HSE06 gives La2Au3Al4Ge [P-4m2] a volume per atom of 20.7 Å³ per atom. BEEF-vdW predicts that Sr3V2Se7 [I4/mmm] (at 4.5 GPa) has a total magnetic moment per atom of 0.18 Bohr magnetons per atom. rSCAN gives SrCa2NP [P4/mmm] (remark: doubtful: it includes the strain energy of another functional's geometry) an E_form of -1.11 eV/atom. SevenNet-0 (machine-learned potential) predicts that cubic NiTa₇ [#200] has a longitudinal sound speed in the polycrystalline material of 4.155 km/s, a vt (polycrystal) of 1.759 km/s and a Debye temperature from elastic wave velocities of 227.3 K.